Compound, Symmetry, Functional, Ratio of the highest to the middle plasma frequency
CsP2, P21/m, r2SCAN+rVV10, 8.3
WReTe2, Pm, "derived from a sum over the Fermi surface (r2SCAN on LDA's structure, without spin-orbit coupling)", 9.4
La2CuTe4, P21/m, r2SCAN+rVV10, 17.7
Ca2Ni(CN2)N, P4/mbm, r2SCAN+rVV10, 11.7